Relaxed structures from a DFT study of Ti on W's site at the ⟨100⟩ edge dislocation in W (Im-3m)

They can include metastable forms and reference structures, such as a clean host or a free molecule. Learned potentials proposed many of the starting structures, and made any amorphous part.

The defect in the dipole's cell (TiW587), relaxed in PBEsol with the first 384 atoms held:
588
Lattice="33.445 0 0 0.0809 31.2054 2.2307 0 0 8.9226" pbc="T T T"
W 2.45 0.112 2.232
W 5.795 0.27 2.232
W 9.115 0.389 2.233
W 30.802 2.045 2.232
W 0.664 2.185 2.232
W 3.999 2.333 2.232
W 7.396 2.539 2.232
W 10.779 2.627 2.232
W 29.096 4.163 2.231
W 32.348 4.284 2.231
W 2.171 4.414 2.232
W 12.809 4.541 2.233
W 5.481 4.56 2.232
W 8.957 4.834 2.232
W 21.084 6.326 2.231
W 24.266 6.288 2.231
W 27.449 6.329 2.231
W 17.896 6.437 2.232
W 30.641 6.422 2.231
W 0.392 6.541 2.232
W 14.69 6.59 2.232
W 3.595 6.667 2.232
W 11.393 6.681 2.233
W 6.807 6.814 2.232
W 22.718 8.534 2.231
W 25.854 8.534 2.232
W 19.59 8.608 2.232
W 28.993 8.598 2.231
W 16.487 8.743 2.232
W 32.126 8.707 2.232
W 1.792 8.837 2.232
W 13.454 8.913 2.232
W 4.85 8.987 2.232
W 7.802 9.185 2.233
W 10.563 9.183 2.232
W 21.205 10.814 2.231
W 24.3 10.77 2.231
W 27.401 10.803 2.231
W 18.135 10.932 2.232
W 30.495 10.9 2.231
W 0.12 11.032 2.232
W 15.109 11.109 2.232
W 3.159 11.185 2.232
W 12.132 11.34 2.232
W 6.156 11.366 2.233
W 9.147 11.52 2.232
W 22.769 13.034 2.231
W 25.846 13.027 2.231
W 19.71 13.134 2.232
W 28.918 13.105 2.231
W 31.969 13.237 2.232
W 16.683 13.304 2.232
W 1.557 13.392 2.232
W 13.679 13.516 2.232
W 4.576 13.559 2.232
W 7.603 13.698 2.233
W 10.657 13.694 2.232
W 21.245 15.331 2.231
W 24.306 15.262 2.231
W 27.367 15.314 2.231
W 30.408 15.446 2.232
W 18.22 15.505 2.232
W 33.437 15.603 2.232
W 15.21 15.702 2.232
W 3.022 15.76 2.233
W 6.063 15.893 2.233
W 9.124 15.944 2.233
W 12.184 15.875 2.233
W 28.854 17.647 2.232
W 31.872 17.814 2.232
W 1.46 17.969 2.232
W 4.512 18.101 2.233
W 13.72 18.072 2.232
W 7.584 18.179 2.233
W 10.661 18.172 2.233
W 30.271 20.021 2.232
W 33.31 20.174 2.232
W 2.935 20.306 2.233
W 6.028 20.403 2.233
W 9.13 20.437 2.233
W 31.638 22.369 2.232
W 1.303 22.499 2.233
W 4.436 22.608 2.233
W 7.576 22.673 2.232
W 33.038 24.666 2.232
W 2.789 24.784 2.233
W 5.981 24.877 2.233
W 9.164 24.918 2.233
W 1.082 26.922 2.233
W 4.334 27.044 2.233
W 7.571 27.131 2.233
W 32.765 29.021 2.232
W 2.628 29.161 2.232
W 5.926 29.295 2.233
W 9.198 29.371 2.233
W 30.98 31.095 2.232
W 0.782 0.036 4.463
W 4.119 0.189 4.463
W 7.46 0.346 4.463
W 10.766 0.388 4.463
W 32.454 2.115 4.462
W 2.324 2.257 4.463
W 5.684 2.424 4.463
W 9.075 2.605 4.463
W 27.475 4.113 4.462
W 30.719 4.221 4.462
W 0.532 4.348 4.462
W 14.488 4.428 4.463
W 3.808 4.481 4.462
W 7.179 4.674 4.463
W 10.594 4.912 4.462
W 22.674 6.297 4.462
W 25.855 6.3 4.462
W 19.489 6.374 4.462
W 29.042 6.37 4.462
W 16.29 6.512 4.463
W 32.237 6.48 4.462
W 1.988 6.603 4.462
W 5.187 6.731 4.463
W 13.061 6.655 4.463
W 8.479 6.904 4.462
W 24.284 8.525 4.462
W 21.151 8.563 4.462
W 27.423 8.559 4.462
W 30.56 8.65 4.462
W 18.032 8.67 4.462
W 0.24 8.77 4.463
W 14.951 8.826 4.463
W 3.329 8.908 4.463
W 11.968 9.009 4.462
W 6.335 9.067 4.464
W 9.197 9.36 4.463
W 22.75 10.782 4.462
W 25.85 10.777 4.462
W 28.95 10.845 4.462
W 19.666 10.865 4.462
W 16.614 11.014 4.463
W 32.033 10.962 4.462
W 1.644 11.107 4.463
W 13.614 11.212 4.463
W 4.661 11.273 4.463
W 7.637 11.475 4.463
W 10.658 11.481 4.463
W 24.307 13.019 4.462
W 21.236 13.073 4.462
W 27.384 13.057 4.462
W 18.192 13.211 4.462
W 30.446 13.166 4.462
W 0.043 13.313 4.463
W 15.179 13.408 4.463
W 3.068 13.475 4.463
W 6.085 13.639 4.463
W 12.176 13.619 4.463
W 9.13 13.722 4.463
W 22.773 15.28 4.462
W 25.84 15.273 4.462
W 19.729 15.409 4.462
W 28.889 15.375 4.462
W 31.923 15.524 4.463
W 16.715 15.603 4.463
W 1.507 15.683 4.463
W 4.54 15.831 4.463
W 13.7 15.797 4.463
W 7.59 15.933 4.464
W 10.656 15.926 4.463
W 27.344 17.567 4.462
W 30.362 17.732 4.463
W 33.387 17.894 4.463
W 2.984 18.04 4.463
W 12.194 18.133 4.463
W 6.046 18.15 4.464
W 9.123 18.187 4.464
W 31.786 20.1 4.463
W 1.396 20.244 4.463
W 4.48 20.361 4.463
W 7.579 20.429 4.463
W 10.68 20.424 4.464
W 33.19 22.437 4.463
W 2.869 22.557 4.463
W 6.007 22.647 4.463
W 9.146 22.681 4.463
W 1.193 24.726 4.463
W 4.387 24.836 4.464
W 7.574 24.906 4.463
W 32.898 26.858 4.463
W 2.711 26.986 4.463
W 5.955 27.093 4.463
W 9.185 27.148 4.463
W 0.975 29.091 4.463
W 4.28 29.231 4.463
W 7.566 29.345 4.463
W 32.647 31.17 4.463
W 2.45 0.112 6.693
W 5.795 0.27 6.694
W 9.115 0.389 6.694
W 30.802 2.045 6.693
W 0.664 2.185 6.693
W 3.999 2.333 6.693
W 7.396 2.539 6.694
W 10.779 2.627 6.694
W 29.096 4.163 6.693
W 32.348 4.284 6.693
W 2.171 4.414 6.693
W 12.809 4.541 6.694
W 5.481 4.56 6.694
W 8.957 4.834 6.694
W 21.084 6.326 6.693
W 24.266 6.288 6.693
W 27.449 6.329 6.693
W 17.896 6.437 6.693
W 30.641 6.422 6.693
W 0.392 6.541 6.693
W 14.69 6.59 6.693
W 3.595 6.667 6.693
W 11.393 6.681 6.694
W 6.807 6.814 6.693
W 22.718 8.534 6.693
W 25.854 8.534 6.693
W 19.59 8.608 6.693
W 28.993 8.598 6.693
W 16.487 8.743 6.693
W 32.126 8.707 6.693
W 1.792 8.837 6.693
W 13.454 8.913 6.693
W 4.85 8.987 6.694
W 7.802 9.185 6.694
W 10.563 9.183 6.694
W 21.205 10.814 6.693
W 24.3 10.77 6.692
W 27.401 10.803 6.693
W 18.135 10.932 6.693
W 30.495 10.9 6.693
W 0.12 11.032 6.693
W 15.109 11.109 6.693
W 3.159 11.185 6.693
W 12.132 11.34 6.693
W 6.156 11.366 6.694
W 9.147 11.52 6.694
W 22.769 13.034 6.693
W 25.846 13.027 6.693
W 19.71 13.134 6.693
W 28.918 13.105 6.693
W 31.969 13.237 6.693
W 16.683 13.304 6.693
W 1.557 13.392 6.693
W 13.679 13.516 6.694
W 4.576 13.559 6.694
W 7.603 13.698 6.694
W 10.657 13.694 6.694
W 21.245 15.331 6.693
W 24.306 15.262 6.693
W 27.367 15.314 6.692
W 30.408 15.446 6.693
W 18.22 15.505 6.693
W 33.437 15.603 6.694
W 15.21 15.702 6.693
W 3.022 15.76 6.694
W 6.063 15.893 6.694
W 9.124 15.944 6.694
W 12.184 15.875 6.694
W 28.854 17.647 6.693
W 31.872 17.814 6.693
W 1.46 17.969 6.694
W 4.512 18.101 6.694
W 13.72 18.072 6.694
W 7.584 18.179 6.694
W 10.661 18.172 6.694
W 30.271 20.021 6.693
W 33.31 20.174 6.694
W 2.935 20.306 6.694
W 6.028 20.403 6.694
W 9.13 20.437 6.694
W 31.638 22.369 6.694
W 1.303 22.499 6.694
W 4.436 22.608 6.694
W 7.576 22.673 6.694
W 33.038 24.666 6.694
W 2.789 24.784 6.694
W 5.981 24.877 6.694
W 9.164 24.918 6.694
W 1.082 26.922 6.694
W 4.334 27.044 6.694
W 7.571 27.131 6.694
W 32.765 29.021 6.693
W 2.628 29.161 6.694
W 5.926 29.295 6.694
W 9.198 29.371 6.694
W 30.98 31.095 6.693
W 0.782 0.036 8.924
W 4.119 0.189 8.924
W 7.46 0.346 8.925
W 10.766 0.388 8.925
W 32.454 2.115 8.924
W 2.324 2.257 8.924
W 5.684 2.424 8.925
W 9.075 2.605 8.925
W 27.475 4.113 8.924
W 30.719 4.221 8.924
W 0.532 4.348 8.924
W 14.488 4.428 8.925
W 3.808 4.481 8.924
W 7.179 4.674 8.924
W 10.594 4.912 8.924
W 22.674 6.297 8.924
W 25.855 6.3 8.924
W 19.489 6.374 8.924
W 29.042 6.37 8.923
W 16.29 6.512 8.924
W 32.237 6.48 8.924
W 1.988 6.603 8.924
W 5.187 6.731 8.925
W 13.061 6.655 8.925
W 8.479 6.904 8.924
W 24.284 8.525 8.924
W 21.151 8.563 8.924
W 27.423 8.559 8.924
W 30.56 8.65 8.924
W 18.032 8.67 8.924
W 0.24 8.77 8.924
W 14.951 8.826 8.924
W 3.329 8.908 8.924
W 11.968 9.009 8.924
W 6.335 9.067 8.925
W 9.196 9.36 8.925
W 22.75 10.782 8.924
W 25.85 10.777 8.924
W 28.95 10.845 8.924
W 19.666 10.865 8.924
W 16.614 11.014 8.925
W 32.033 10.962 8.924
W 1.644 11.107 8.925
W 13.614 11.212 8.924
W 4.661 11.273 8.925
W 7.637 11.475 8.925
W 10.658 11.481 8.925
W 24.307 13.019 8.924
W 21.236 13.073 8.924
W 27.384 13.057 8.924
W 18.192 13.211 8.924
W 30.446 13.166 8.924
W 0.043 13.313 8.925
W 15.179 13.408 8.924
W 3.068 13.475 8.924
W 6.085 13.639 8.925
W 12.176 13.619 8.925
W 9.13 13.722 8.925
W 22.773 15.28 8.924
W 25.84 15.273 8.924
W 19.729 15.409 8.924
W 28.889 15.375 8.924
W 31.923 15.524 8.924
W 16.715 15.603 8.924
W 1.507 15.683 8.924
W 4.54 15.831 8.924
W 13.7 15.797 8.924
W 7.59 15.933 8.924
W 10.656 15.926 8.924
W 27.344 17.567 8.923
W 30.362 17.732 8.923
W 33.387 17.894 8.923
W 2.984 18.04 8.924
W 12.194 18.133 8.924
W 6.046 18.15 8.924
W 9.123 18.187 8.924
W 31.786 20.1 8.923
W 1.396 20.244 8.924
W 4.48 20.361 8.924
W 7.579 20.429 8.924
W 10.68 20.424 8.924
W 33.19 22.437 8.924
W 2.869 22.557 8.924
W 6.007 22.647 8.924
W 9.146 22.681 8.924
W 1.193 24.726 8.924
W 4.387 24.836 8.924
W 7.574 24.906 8.924
W 32.898 26.858 8.924
W 2.711 26.986 8.924
W 5.955 27.093 8.924
W 9.185 27.148 8.924
W 0.975 29.091 8.924
W 4.28 29.231 8.924
W 7.566 29.345 8.924
W 32.647 31.17 8.924
W 15.828 0.06 2.232
W 12.428 0.32 2.232
W 24.235 1.839 2.229
W 20.967 1.9 2.232
W 27.506 1.909 2.231
W 17.656 2.069 2.23
W 14.275 2.306 2.232
W 22.638 4.072 2.231
W 25.861 4.076 2.232
W 19.4 4.166 2.231
W 16.134 4.324 2.232
W 22.774 17.511 2.232
W 25.828 17.51 2.231
W 19.75 17.689 2.231
W 16.746 17.902 2.232
W 24.287 19.686 2.231
W 27.275 19.843 2.231
W 21.298 19.859 2.232
W 18.319 20.093 2.232
W 15.293 20.275 2.232
W 12.224 20.394 2.232
W 22.87 22.018 2.232
W 25.629 22.03 2.231
W 28.579 22.222 2.231
W 19.975 22.283 2.232
W 16.945 22.466 2.232
W 13.842 22.6 2.232
W 10.713 22.674 2.232
W 26.61 24.403 2.231
W 22.017 24.451 2.23
W 29.832 24.541 2.232
W 18.744 24.611 2.232
W 15.537 24.771 2.232
W 12.347 24.882 2.232
W 24.308 26.359 2.231
Ti 20.719 26.64 2.231
W 27.949 26.647 2.232
W 31.256 26.793 2.232
W 17.323 26.878 2.232
W 14.035 27.046 2.232
W 10.796 27.139 2.232
W 22.65 28.637 2.231
W 26.011 28.648 2.231
W 19.179 28.889 2.232
W 29.43 28.873 2.232
W 15.779 29.134 2.232
W 12.465 29.318 2.232
W 24.311 30.818 2.231
W 20.999 30.905 2.231
W 27.628 30.93 2.231
W 17.619 31.133 2.232
W 14.107 0.2 4.463
W 22.603 1.855 4.462
W 25.866 1.859 4.462
W 19.314 1.978 4.462
W 29.149 1.973 4.462
W 15.97 2.181 4.463
W 12.46 2.527 4.463
W 21.021 4.108 4.462
W 24.247 4.061 4.462
W 17.767 4.239 4.462
W 24.301 17.483 4.462
W 21.255 17.584 4.462
W 18.25 17.796 4.462
W 15.237 17.995 4.463
W 22.777 19.723 4.46
W 25.794 19.735 4.462
W 28.77 19.935 4.462
W 19.813 19.985 4.463
W 16.813 20.192 4.461
W 13.763 20.343 4.463
W 24.236 21.858 4.463
W 27.094 22.143 4.462
W 21.46 22.17 4.464
W 30.099 22.3 4.462
W 18.479 22.371 4.464
W 15.399 22.539 4.463
W 12.28 22.645 4.463
W 24.938 24.33 4.459
W 20.372 24.529 4.454
W 28.234 24.479 4.462
W 31.439 24.604 4.463
W 17.149 24.694 4.465
W 13.946 24.835 4.462
W 10.758 24.911 4.463
W 22.685 26.391 4.474
W 26.243 26.538 4.46
W 29.619 26.726 4.463
W 18.973 26.774 4.468
W 15.67 26.968 4.462
W 12.412 27.104 4.463
W 24.333 28.6 4.466
W 20.951 28.711 4.453
W 27.739 28.781 4.462
W 17.475 29.02 4.465
W 31.104 28.95 4.463
W 14.119 29.235 4.463
W 10.831 29.363 4.463
W 22.658 30.845 4.466
W 25.965 30.855 4.462
W 19.324 31.015 4.464
W 29.307 31.015 4.462
W 15.828 0.06 6.694
W 12.428 0.32 6.694
W 24.235 1.839 6.695
W 20.967 1.9 6.693
W 27.506 1.91 6.693
W 17.656 2.069 6.695
W 14.275 2.306 6.694
W 22.638 4.072 6.694
W 25.861 4.077 6.692
W 19.4 4.166 6.693
W 16.134 4.324 6.693
W 22.774 17.511 6.693
W 25.828 17.509 6.693
W 19.75 17.686 6.693
W 16.746 17.902 6.693
W 24.287 19.684 6.693
W 27.275 19.844 6.692
W 21.296 19.851 6.693
W 18.319 20.092 6.693
W 15.293 20.275 6.693
W 12.225 20.394 6.694
W 22.867 21.995 6.693
W 25.629 22.03 6.692
W 28.579 22.222 6.693
W 19.977 22.284 6.693
W 16.943 22.462 6.693
W 13.842 22.601 6.693
W 10.713 22.673 6.694
W 26.61 24.402 6.693
W 22.023 24.459 6.692
W 29.831 24.541 6.693
W 18.752 24.609 6.693
W 15.542 24.772 6.693
W 12.349 24.882 6.694
W 24.345 26.353 6.692
W 20.676 26.645 6.692
W 27.945 26.647 6.693
W 31.256 26.793 6.693
W 17.322 26.879 6.693
W 14.039 27.045 6.693
W 10.797 27.139 6.694
W 22.632 28.626 6.693
W 26.006 28.651 6.692
W 19.188 28.898 6.693
W 29.428 28.873 6.693
W 15.786 29.133 6.694
W 12.466 29.317 6.693
W 24.312 30.826 6.693
W 20.999 30.909 6.693
W 27.628 30.93 6.693
W 17.615 31.141 6.693
W 14.107 0.201 8.924
W 22.602 1.852 8.924
W 25.867 1.861 8.923
W 19.315 1.975 8.923
W 29.15 1.973 8.924
W 15.97 2.18 8.924
W 12.46 2.527 8.924
W 21.021 4.107 8.924
W 24.248 4.062 8.923
W 17.767 4.24 8.924
W 24.301 17.483 8.923
W 21.255 17.584 8.924
W 18.249 17.796 8.924
W 15.237 17.995 8.924
W 22.777 19.723 8.926
W 25.794 19.735 8.923
W 28.77 19.935 8.923
W 19.813 19.985 8.924
W 16.813 20.192 8.925
W 13.763 20.343 8.924
W 24.236 21.858 8.922
W 27.094 22.143 8.922
W 21.46 22.17 8.923
W 30.099 22.3 8.924
W 18.479 22.371 8.922
W 15.399 22.539 8.924
W 12.28 22.645 8.924
W 24.938 24.33 8.927
W 20.372 24.529 8.932
W 28.234 24.479 8.923
W 31.439 24.604 8.924
W 17.149 24.694 8.921
W 13.946 24.835 8.924
W 10.758 24.911 8.924
W 22.685 26.391 8.913
W 26.243 26.538 8.926
W 29.619 26.726 8.924
W 18.973 26.774 8.917
W 15.67 26.968 8.925
W 12.412 27.104 8.924
W 24.333 28.6 8.919
W 20.951 28.71 8.933
W 27.739 28.78 8.923
W 17.475 29.02 8.921
W 31.104 28.95 8.923
W 14.119 29.235 8.924
W 10.831 29.363 8.924
W 22.658 30.846 8.919
W 25.965 30.855 8.924
W 19.324 31.015 8.922
W 29.307 31.015 8.924
